the (21-32) TB in h.c.p. Re was studied in RPBE (remark: not checked against measurements), where its separation work equals 5.13 J/m2.
Within optB86b-vdW, an H-type MoS₂/WS₂ heterobilayer with AbA/BaB stacking (bottom/top) (stacking listed bottom to top, anions in uppercase, layers strained to a common in-plane lattice constant) (remark: not checked against measurements) is found to have an E_VBM − E_vac (top side) of -5.595 eV and a conduction band minimum relative to the top vacuum level of -4.336 eV.
BCl₃ on aminated m-HfO₂(001) (3.8 bridging NH₂ and 3.8 bridging OH per nm²) (molecular adsorption, coverage 0.95 nm⁻²) was studied in rev-vdW-DF2//r2SCAN+rVV10 (remark: not checked against measurements; the surface is metastable, as it has a lower form), where its electronic adsorption energy ΔE_ads, exothermic negative equals -1.38 eV.
the elementary step *AlF + *H → *Al + *HF on the Al-terminated (110) surface of Al₃Ti was studied in rev-vdW-DF2 (remark: a lower path, on which other bonds change too, may exist), where its r(Al···F) of the scissile bond in the transition structure equals 1.97 Å, its F-H bond length in the transition state (forming bond) equals 1.17 Å, its modulus of the imaginary harmonic frequency of the transition structure on a rigid slab equals 881 cm-1, its net atomic Bader charges summed over the adsorbate in the transition state equals -0.25 e and its change in forward activation energy on including zero-point energy equals -0.10 eV.
Within r2SCAN+rVV10, adsorbed H₂O on bare Ru(0001) (molecular adsorption, coverage 0.99 nm⁻²) is found to have a net Bader charge of the adsorbate of 0.03 e and an adsorption-induced work function change of -0.53 eV.
the surface step CoCl₂* + H* → CoCl* + HCl* on the Co/Si-terminated (100) face of CoSi was studied in rev-vdW-DF2 (remark: this method puts whole depositions too far uphill), where its ΔE_rxn (species adsorbed separately) equals 1.40 eV.
A fluorine dopant on an oxygen site adjacent to a lithium dopant on a zinc site (FO–LiZn) in IGZO [P2/m] (ordered cation sublattice, most stable configuration taken separately for each charge state) was studied in DFT-HSE06 (remark: the supercell may bias an open shell's anisotropy; not checked against measurements), where its CTL (+2/+1) referenced to the valence band edge, cell volume changed hydrostatically by -1.5% equals 0.024 eV, its CTL (+2/+1) referenced to the valence band edge, cell volume changed hydrostatically by +1.5% equals 0.166 eV, its (+2/+1) charge transition level above the VBM at -1% strain under uniaxial stress along [100] equals 0.104 eV and its (+2/+1) charge transition level above the VBM at +1% strain under uniaxial stress along [100] equals 0.091 eV.
Within ωB97M-V//ωB97X-D3(BJ), MoH₂Cl₂ → MoHCl₂ + H (gas phase) (remark: not checked against measurements) is found to have a bond cleavage energy at 0 K of 2.47 eV.
Within scalar-relativistic r2SCAN, the Cr–Mo pair (neutral atoms, isolated) (screened-to-unscreened ratio of the internuclear potential, for the lowest state found) (remark: not checked against measurements) is found to have a φ(r = 1.2 Å) of 0.00247, a φ(r = 1.3 Å) of 0.00139, a φ(r = 1.4 Å) of 0.000696, a φ(r = 1.5 Å) of 0.000282, a φ(r = 1.6 Å) of 5.65e-05 and a φ(r = 1.8 Å) of -0.000130.
A nickel dopant on a titanium site (NiTi) in titanium carbide [Fm-3m] (chemical-potential range limited by precipitation of the pure elements or by vacancies forming spontaneously, without other compounds as competing phases) was studied in DFT-r2SCAN (remark: not checked against measurements), where its solution energy of Ni under Ti-rich conditions, relative to bulk Ni equals 3.64 eV and its solution energy of Ni under C-rich conditions, relative to bulk Ni equals 2.84 eV.
BrF₄⁺ → BrF₃⁺ + F (gas phase) was studied in ωB97M-V//ωB97X-D3(BJ) (remark: not checked against measurements), where its fragmentation energy at 0 K equals 2.28 eV.
Within r2SCAN ΔSCF on r2SCAN+rVV10 geometries, an F atom (bonded to Ta, and to Ru of the surface; one of 2 alike) of intact adsorbed TaF5 on bare (110) face of RuAl (areal coverage of 1.00 per square nanometer) (remark: not checked against measurements) is found to have a F 1s XPS chemical shift from F in the 1.88 Å F–Ta bond of gas-phase TaF₅ (work function of the adsorbate-free surface added) of -3.47 eV, an initial-state part of the F 1s shift (relative to F bonded to Ta in gaseous TaF5, 1.88 Å from its heavy neighbour, after adding the adsorbate-free surface's work function) of -0.27 eV and a final-state (screening) part of the F 1s shift (relative to F bonded to Ta in gaseous TaF5, 1.88 Å from its heavy neighbour, after adding the adsorbate-free surface's work function) of -3.20 eV.
Pd₂Si₃Y₃ [Cmcm] (r2SCAN-relaxed structure, a < b < c) was studied in PBEsol + Boltzmann transport with a constant mean free path (remark: the same calculation in r2SCAN missed its lab check; so anisotropic that a polycrystal's value can lie far from the mean), where its 295 K Hall concentration (unsigned, from the mean Hall coefficient) equals 1.87 ×10²² cm⁻³ and its Hall-effect mobility at 295 K per nm of carrier mean free path equals 1.05 cm² V⁻¹ s⁻¹.
the EI fragmentation AgH + e⁻ → H⁺ + Ag + 2e⁻ in the gas phase was studied in PBE0-D3(BJ)//ωB97X-D3(BJ) (remark: not checked against measurements), where its thermochemical onset at 0 K equals 15.80 eV.
the reaction Al(CH3)3I* + MoO2I* → Al(CH3)2I* + MoO2(CH3)I* on Mo(110) was studied in optB88-vdW//rev-vdW-DF2 (remark: the same calculation in rev-vdW-DF2 missed its lab check; an adsorbate has partly split; a pose with a barely broken bond is lower; a bond is so stretched that an adsorbate may be little more than its pieces; close to its periodic image, so may depend on the cell's size; the path may rise further; the barrier may be far too high, as the path may not begin at the reactant's lowest pose; only an estimate, as no saddle converged; a reactant or product has no intact minimum), where its ΔE‡ from the separately adsorbed reactants equals 0.32 eV.
Within DFT-r2SCAN, a germanium dopant on a boron site (GeB) in cubic boron arsenide is found to have a Bader charge of the Ge atom in charge state +1 of 0.49 e.
Within r2SCAN + Boltzmann transport with a constant mean free path, BPd₂ [Pnnm] (r2SCAN-relaxed structure, c < a < b) (remark: this method missed its lab check; so anisotropic that a polycrystal's value can lie far from the mean) is found to have a 295 K Hall concentration (unsigned, from the mean Hall coefficient) of 8.12 ×10²² cm⁻³ and a Hall-effect mobility at 295 K per nm of carrier mean free path of 0.644 cm² V⁻¹ s⁻¹.
Within RPBE on rescaled PBEsol geometries, a (401) slab of rhodium [Fm-3m] (vicinal to (100), no surface reconstruction) (remark: not checked against measurements) is found to have a work function Φ of 4.62 eV. In the lab, Rh (Fm-3m) shows a work function of 4.6 eV (photoelectric).
Within DFT-r2SCAN, an O atom (bonded to 3 In and 1 Ga; 3.47 Å from the defect) at an O vacancy (charge +2; the missing O was bonded to 2 In and 2 Zn; nearest metals Zn at 2.3 Å, In at 2.5 Å, Zn at 2.6 Å, In at 3.1 Å and In at 3.3 Å) in a-InGaZnO (In:Ga:Zn = 4:2:3) (remark: such values missed their lab check; a learned potential made the glass) is found to have a ¹⁷O C_Q of -3.16 MHz and an asymmetry parameter η of the electric field gradient tensor of 0.40.
Within HSE06//r2SCAN+rVV10, the removal of one surface atom as SiF(g) on Si₀.₅Ge₀.₅(100)-(2×1), one Cl per dimer atom, with 1.6 Cl per nm² then replaced by F (simulation cell with a 1.23 nm² cross-section parallel to the surface) (remark: not checked against measurements; an upper bound; one random arrangement of the alloy) is found to have a removal energy of the most easily removed site found, with surface species providing any ligands of 5.45 eV.
Within DD-RSH-CAM, a hydrogen interstitial defect (Hᵢ) in B20 ruthenium monosilicide (remark: an unsure finite-size correction; spin-orbit coupling matters here, and is left out; a less sure level; may be too deep; this method missed its lab check) is found to have a transition level ε(+/0) measured from the VBM of 0.32 eV and a transition level ε(+/0) measured down from the CBM of 0.15 eV.
The etch step F2(g) → F (on a further Si) + F (on its neighbour Ge and a further Si), with the surface's Ge-Si parted (the first reaction of F2 near the Si-Ge back bond of (*Ge)(*Si)SiF2; once the site has reacted with 1 F2; Ge in place of one of the site's Si neighbours) on Si(100) 2×1 with both atoms of every dimer bearing one F (simulation cell with a 1.18 nm² cross-section parallel to the surface) was studied in r2SCAN+rVV10, where its ΔZPE of adsorption before reaction equals 0.02 eV and its difference in zero-point vibrational energy between the product and the separated reactants equals 0.05 eV.
Within r2SCAN+rVV10, the (0001) surface of β-Si₃N₄ bearing 6.0 OH and 6.0 NH per nm², after 2.0 OH per nm² were replaced by Cl (simulation cell with a 1.50 nm² cross-section parallel to the surface) (remark: the starting surface has a lower form) is found to have a back bonds broken per computational cell of 0.0.
Within PBEsol with a finer k-mesh on r2SCAN+rVV10 geometries, a shorted capacitor of tetragonal (P4mm) BaTiO3 (001) between Pt(001) electrodes (17 cation planes thick, ending in BaO, at -3% biaxial strain, fcc Pt strained to fit the film, single domain) (remark: the same calculation in r2SCAN+rVV10 missed its lab check; an interface reacted; includes any change in the interface's bonding) is found to have a change in electron Schottky barrier height on polarization reversal (P away from minus toward the electrode) of -0.33 eV.